PBE gives K3S2O (space group P3) a mean electron mass of 0.49 electron masses.
r2SCAN+D3(BJ) predicts that HfZrGeSiO8 (space group I-4, No. 82) (remark: doubtful: the k-points may have missed a band edge, or a crossing of bands) has a mean electron mass of 3.04 electron masses.
PBE+D3 gives CsKSnCl6 (space group F-43m, No. 216) a mean electron mass of 0.51 electron masses.
revTPSS predicts that a freestanding sheet of W2MoTe3SSe2 (remark: doubtful) has a mean electron mass of 0.53 electron masses.
r²SCAN predicts that Zn6S2Se3Te (space group Pm, No. 6) has a mean electron mass of 0.15 electron masses.
optB88-vdW gives a freestanding sheet of WMoSe4 (space group Pmma, No. 51) (2-layer) a mean electron mass of 0.69 electron masses.
PBE gives SnGe3HfSiN8 (space group Pm) a mean electron mass of 0.27 electron masses.
r2SCAN+D3(BJ) predicts that BeSnP2 (space group I-42d, No. 122) has a mean electron mass of 0.33 electron masses.
PBEsol+D3(BJ) predicts that CsKF2 (space group P4/mmm) has a mean electron mass of 0.48 electron masses.
RPBE predicts that ScGaAl2O6 (space group R3, No. 146) has a mean electron mass of 0.49 electron masses.
PBEsol+D3(BJ) gives a freestanding sheet of Tl2O (thallous oxide) (space group R-3m, No. 166) (thickness 1 layer) a mean electron mass of 0.12 electron masses.
LDA predicts that Sr3CaZn2W2O12 (space group P1, No. 1) (remark: doubtful) has a mean electron mass of 1.98 electron masses.
PBEsol predicts that Sr4HfTiZr2O12 (space group P4/m, No. 83) has a mean electron mass of 0.74 electron masses.
PBEsol predicts that GaAl4As4P (space group I-4, No. 82) (remark: doubtful) has a mean electron mass of 0.32 electron masses.
PBEsol gives Sc5Al2InN8 (space group Cmm2, No. 35) (remark: doubtful) a mean electron mass of 0.45 electron masses.
LDA gives a freestanding sheet of AlGaCl6 (space group C2, No. 5) (2-layer) (remark: doubtful) a mean electron mass of 1.05 electron masses.
LDA+U predicts that LiSbSn2O6 (space group R3, No. 146) has a mean electron mass of 1.64 electron masses.
PBE+D3(BJ) predicts that a sheet of SbPO4 (space group P21/m) (1 layer) has a mean electron mass of 1.74 electron masses.
PBE gives Li3Al2GaO6 (space group C2/m, No. 12) a mean electron mass of 0.50 electron masses.
PBE predicts that Hg2Mg5ZnS4Se4 (space group P1, No. 1) has a mean electron mass of 0.17 electron masses.
revPBE+D3(BJ) gives KAlGeO4 (space group P63, No. 173) a mean electron mass of 0.48 electron masses.
PBEsol predicts that MgZn4SSe4 (space group R3m) has a mean electron mass of 0.12 electron masses.
PBEsol gives KNbS3 (space group R3m, No. 160) (remark: doubtful: the gap is so narrow that the bands may be inverted) a mean electron mass of 0.42 electron masses.
PBEsol gives Al4TaNb3O16 (space group Immm, No. 71) a mean electron mass of 0.86 electron masses.